Simulation summary

transition-state theory on r2SCAN+rVV10 gives the reaction SiHCl3(g) → SiHCl2* + Cl* (dissociative adsorption; SiHCl2 goes to the Ge atom and Cl to the Si atom) at two bonded surface atoms (bare Si and bare Ge) on H-terminated Si(110) except at the reaction site (A = 1.25 nm² per surface cell) (remark: this method missed its lab check on barriers) a log10 of the reaction rate per free site in s⁻¹ from the gas at 1 Torr and 400 °C of 0.9, a log10 of the reaction rate per free site in s⁻¹ from the gas at 1 Torr and 600 °C of 0.9, a log10 of the reaction rate per free site in s⁻¹ from the gas at 1 Torr and 800 °C of 1.0, a log10 of the reaction rate per free site in s⁻¹ from the gas at 1 Torr and 1000 °C of 1.1, a log10(k/s⁻¹) from the adsorbed state at 400 °C of 9.6 and a log10(k/s⁻¹) from the adsorbed state at 600 °C of 10.0.
HSE06 gives a F_O-F_O pair in alpha-quartz SiO2 (P3221, trigonal) (charge +1, spin 1/2, about C1 symmetry, nucleus: F with 2 Si at 1.68 to 1.86 Å, part of the defect, 4.56 Å from the atom with the most spin) (remark: this charge is never the stable one) a Voronoi atomic spin population ρ of 0.001 electrons.
r2SCAN gives a Ga atom (bonded to 4 O; 3.33 Å from the defect) at interstitial H (charge -1; as H on metal; nearest metals Ga at 1.6 Å, Ga at 2.1 Å, Zn at 3.3 Å, In at 3.3 Å and Ga at 3.3 Å) in amorphous InGaZnO4 (remark: such values missed their lab check; a learned potential made the glass; usually not the lowest form at this charge) a ⁷¹Ga quadrupole coupling constant (C_Q) of 11.0 MHz and an EFG asymmetry parameter η of 0.30.
binary-encounter-Bethe (BEB) theory on Hartree-Fock orbitals with an ωB97M-V threshold gives gaseous NiHI (name: hydridoiodonickel) (remark: not checked against measurements; Hartree-Fock's electronic state may differ from DFT's) a total cross section for ionization by electron impact at 70 eV of 8.97 Å², a total cross section for ionization by electron impact at 100 eV of 8.34 Å², a total cross section for ionization by electron impact at 200 eV of 6.40 Å², a total cross section for ionization by electron impact at 500 eV of 3.81 Å² and a total cross section for ionization by electron impact at 1000 eV of 2.36 Å².
r2SCAN+rVV10 predicts that HCl-adsorbed InP(110) (surface density 4.1 HCl nm⁻², no preadsorbed species) (surface area of 1.47 nm² per cell) (remark: from a provisional projection) has an ICOHP(H-P), mean for added H bonded to 1 P of -6.53 eV and a mean H-P bond order (ICOBI) for added H bonded to 1 P of 0.95.
PW6B95-D3(BJ)//ωB97X-D3(BJ) gives the product complex of the gas-phase abstraction TaH3Cp2 + OH → TaH2Cp2 + H2O (doublet) (remark: not checked against measurements; strong spin-orbit coupling is left out) a ΔH(298 K) relative to separated reactants of -246.5 kJ mol⁻¹.
ωB97M-V/SMD//B3LYP-D4 gives the aqueous transformation of the reactants H2O and Al(OH)2(OAlF(OH)(H2O))(H2O) into the products AlF(OH)2(H2O) and Al(OH)3(H2O) (pure water as a continuum only, non-dissociated solutes at 1 mol/L) (remark: checked against only a few measurements) a ΔG of reaction (25 °C) of 36.9 kJ mol⁻¹ and an E_el(products) − E_el(reactants) of 63.3 kJ mol⁻¹.
PBE0-D3(BJ)//ωB97X-D3(BJ) gives the gas-phase protolysis Si(CH3)3(N(CH3)2) + HCOOH → Si(CH3)2(N(CH3)2)(OCHO) + CH4 (remark: the same calculation in ωB97M-V missed its lab check on activation energies) an activation enthalpy at 298 K relative to the separated reactants on the singlet surface of 142.4 kJ mol⁻¹.
PBE0-D3(BJ)//ωB97X-D3(BJ) gives the gas-phase dissociation HfHF2 → HfF2 + H (remark: not checked against measurements; the spin-orbit correction may lower a closed shell slightly too much) a ΔE_diss(0 K) of 3.04 eV.
r2SCAN-D4//ωB97X-D3(BJ) gives the gas-phase dissociative electron attachment e⁻ + CoF(CO) → Co(CO)⁻ + F (remark: not checked against measurements) a thermochemical reaction threshold ΔE(0 K) of 4.57 eV.
r2SCAN-D4//ωB97X-D3(BJ) gives the gas-phase dissociative ionization e⁻ + Sn(NMe2)2 → Sn(NMe2) + NMe2⁺ + 2 e⁻ (remark: not checked against measurements; a ground state's spin is unsure; the ion is taken intact, though it has a lower isomer) a thermochemical reaction threshold ΔE(0 K) of 10.96 eV.
LC-ωPBE-D3(BJ)/SMD//B3LYP-D4 with no outer waters predicts that the complexation of aqueous [MoOF(OH)2(H2O)2] by HF to form [MoOF2(OH)(H2O)2] with loss of H2O (remark: not checked against measurements, and ωB97M-V/SMD's mean absolute error on binding constants is 8.1 log units; a structure keeps a stray imaginary mode) has a log K at 25 °C of 6.1.
r2SCAN+rVV10 predicts that a C atom (in C4H10AlO; bonded to 3 H and Al, and to Al of the surface) of reacted AlMe2(OiPr) (split into C4H10AlO (on Al and O) and CH3 (on Al)) on bare α-Al2O3 (0001) substrate (at a coverage of 0.73/nm²) (remark: other products may be lower) has a shortest C–H bond length of 1.09 Å, a maximum C–H bond length of 1.12 Å, a length of the C–Al bond of 2.11 Å, a C–Al bond length to the surface of 2.25 Å and a perpendicular height above the outermost heavy atom of the adsorbate-free substrate of 2.3 Å.
ωB97M-V//ωB97X-D3(BJ) predicts that gaseous MoH(CO) (name: carbonylhydridomolybdenum) has an electronic energy of the quartet relative to the sextet of 0.20 eV.
HSE06 (partly with r2SCAN force constants) + T-matrix and Boltzmann transport predicts that Zn_Ga in alpha-Ga2O3 (defect charge -1, conc. 1E20 cm-3, w/o free-carrier scattering, directional avg.) (remark: the same calculation in r2SCAN missed its lab check on dopants that give free carriers; the defect's scattering is probably a little low) has a relative lowering of the 300 K lattice thermal conductivity of 2.3 % and an additional thermal resistivity at room temperature of 1.6 m K/kW.
optB88-vdW//rev-vdW-DF2 gives the reaction MoO2Cl2* → MoO2Cl* + Cl* on Si-terminated tetragonal MoSi2(112) precovered with 12.1 O per nm² (1.24 nm² cell) (remark: the same calculation in rev-vdW-DF2 missed its lab check on clean surfaces' barriers; the layer has a lower arrangement that the search missed; the saddle has no imaginary mode on a rigid slab; the surface itself rearranges; the layer rearranges into a higher form than its reference, and a lower one may exist; may include a further rebuilding of the surface; DFT didn't follow the whole path) an apparent activation energy relative to the gas-phase reactant of 1.18 eV.
r2SCAN+rVV10 gives Sb (single atom) / free-standing pristine 1L 1H-WSe2 (activated state for permeation through the membrane) a structural deformation energy of the sheet of 8.01 eV.
CCSD(T)//ωB97X-D3(BJ) predicts that the gas-phase dissociative electron attachment e⁻ + GeH2F → GeH2⁻ + F (remark: not checked against measurements) has a thermochemical reaction threshold ΔE(0 K) of 3.13 eV.
scalar-relativistic r2SCAN predicts that an isolated O⁰–Tl⁰ atom pair (lowest electronic state identified) has an energy spacing of the two most stable electronic configurations identified at an interatomic distance of 0.2 Å of 0.05 eV, an energy spacing of the two most stable electronic configurations identified at an interatomic distance of 0.25 Å of 0.03 eV, an energy spacing of the two most stable electronic configurations identified at an interatomic distance of 0.3 Å of 0.05 eV, an energy spacing of the two most stable electronic configurations identified at an interatomic distance of 0.35 Å of 0.20 eV, an energy spacing of the two most stable electronic configurations identified at an interatomic distance of 0.7 Å of 0.25 eV and an energy spacing of the two most stable electronic configurations identified at an interatomic distance of 0.8 Å of 0.38 eV.
LDA predicts that polar orthorhombic (Pca21) ZrO2 with uncompensated vacancies on 3.12% of the O sites ((001) film at -2% biaxial strain, Zr32O62 cell) (remark: not checked against measurements) has a unit-cell dimension a of 5.108 Å, a cell parameter b of 4.917 Å and a cell length c of 5.087 Å.
RPBE ΔSCF on r2SCAN+rVV10 geometries predicts that a Cl atom (in AlCl3; bonded to Al, and to Ti of the surface; one of 3 alike) of reacted AlCl3 (inserted into a surface bond) on bare TiSi2 (001) substrate (C54 phase) (at a coverage of 0.64/nm²) (remark: its lab check passed, but had no case like this; the thin slab distorts; the surface is metastable, as it has a lower form; other products may be lower) has a Cl 2p3/2 core-level binding energy relative to E_F (calibrated against one experimental peak) of 199.31 eV.
r2SCAN predicts that a V_O-C_O pair in monoclinic HfO2 (P21/c, monoclinic) (charge 0, on the O site with 3 Hf at 2.04 to 2.14 Å and the O site with 4 Hf at 2.14 to 2.25 Å, atom: O with 4 Hf at 2.03 to 2.28 Å, 4.1 Å from the defect) has an O Bader charge q (ground state) of -1.32 e and a Δq_Bader(O) relative to the pristine bulk of 0.03 e.
ωB97M(2)//PBE0-D3(BJ) predicts that the gas-phase reaction BHF2 → BF + HF (remark: the same calculation in ωB97M-V missed its lab check on main-group barriers) has a single-step activation enthalpy at 298 K of 424.1 kJ mol⁻¹.
PBE0-D3(BJ)/SMD//B3LYP-D4 gives the aqueous cleavage of the Si-O bond of Si(CH3)2-O in the ring Si(CH3)2O(SiH2O)2 (a cluster model of a low-k organosilicate) by F⁻ (3 further explicit waters, etchant at 1 mol/L, associative path) (remark: this method missed its lab check) a ΔG_RC relative to isolated reactants (T = 25 °C) of 37.6 kJ mol⁻¹, a Gibbs free energy of the first transition state (Si-F bond formation) relative to the separated reactants at 25 °C of 69.7 kJ mol⁻¹, a G_rel of the intermediate (adduct, 25 °C, separated reactants as reference) of 63.7 kJ mol⁻¹, a relative free energy of TS2 at 25 °C (Si-O cleavage, separated reactants taken as zero) of 71.1 kJ mol⁻¹ and a ΔG of the product complex vs. separated reactants (25 °C) of 34.0 kJ mol⁻¹.
LDA predicts that a parallel bilayer of WS2 on MoS2 in AbA BcB stacking (sites lettered from the bottom, anions in capitals, strained to a common lattice, doped by two symmetric gates, carriers at 300 K, atoms held fixed) (remark: not checked against measurements; rough if the carriers fill a light pocket) has an E_F − E_VBM at a hole doping of 3×10¹³ cm⁻² of -73 meV, an E_F − E_VBM at a hole doping of 1×10¹³ cm⁻² of -11 meV, an E_F − E_VBM at a hole doping of 0.3×10¹³ cm⁻² of 30 meV, an E_F relative to the CBM (n_s = 0.3×10¹³ cm⁻²) of -80 meV, an E_F relative to the CBM (n_s = 1×10¹³ cm⁻²) of -48 meV and an E_F relative to the CBM (n_s = 3×10¹³ cm⁻²) of -12 meV.
LAK with a full core hole on r2SCAN geometries predicts that an O atom (neighbours Ga at 1.95 Å (which has 5 O), In at 2.06 Å (5 O), In at 2.10 Å (6 O)) in amorphous oxide with a metal composition of In:Ga:Zn = 3:1:2 (quenched sample no. 1, free of defects, convolved with a 1 eV broadening function, energies calibrated on the observed peak of ZnO) (remark: such values missed their lab check; a learned potential made the glass) has a rising-edge energy at 0.25 Mb in the O K-edge absorption spectrum of 531.53 eV, a normalized first moment of the O K-edge XAS spectrum over 528–548 eV of 538.27 eV, an O K-edge XANES peak energy (peak 1 of 2) of 534.7 eV and an O K-edge absorption peak energy (2nd of 2 peaks) of 540.1 eV.
TASK predicts that an N vacancy near the interface of Si3N4 on Si(001) (2.3 Å into the amorphous Si3N4 from interface 2, at a site bonded to 3 Si) (remark: one site in one model; shallow levels aren't counted; includes a wider rearrangement of the stack; probably a metastable form) has a charge state of lowest formation energy with E_F at the silicon valence band edge of 1 e and an equilibrium defect charge for the Fermi level at E_C of Si of -1 e.
PBEsol (partly with r2SCAN force constants) + T-matrix gives Mo_Si in 3C-SiC (charge-neutral, N↑ − N↓ = 2) (remark: not checked against measurements; leaves out scattering by the defect's spin or reorientation; from a small supercell, whose images affect the defect strongly) a resonance frequency for phonon scattering of 3.9 THz.
r2SCAN-D4//PBE0-D3(BJ) predicts that the gas-phase reaction Al(Me-amd)Cl2 → Al(CH3)Cl2 + CH3NCNCH3 (Me-amd: N,N'-dimethylacetamidinate) (remark: not checked against measurements) has a ΔH_298K of reaction of 275.5 kJ mol⁻¹.
ωB97M-V/SMD//B3LYP-D4 with 12 explicit outer waters predicts that C3H3N2⁻ binding to [Ru(H2O)6]³⁺ in water (giving [Ru(C3H4N2)(OH)(H2O)4]²⁺ + H2O) (ligand, in any protonation state: imidazole) (remark: this method missed its lab check; the method's mean absolute error on like measurements is 1.8 log units) has a log K for binding at 25 °C of 26.4 and a ΔG° of reaction at 25 °C of -150.9 kJ mol⁻¹.
LAK on r2SCAN geometries predicts that an O atom (bonded to 3 Ga at 1.85 to 1.97 Å) in amorphous indium gallium oxide with an atomic In:Ga ratio of 1:5 (defect-free, melt-quenched sample 2) (remark: such values missed their lab check; a learned potential made the glass) has a nuclear quadrupole coupling constant C_Q of ¹⁷O of 7.04 MHz.
r2SCAN predicts that Au_Ga in GaAs (net charge -2 e) has an off-centre shift of gold relative to the lattice site of 0.01 Å.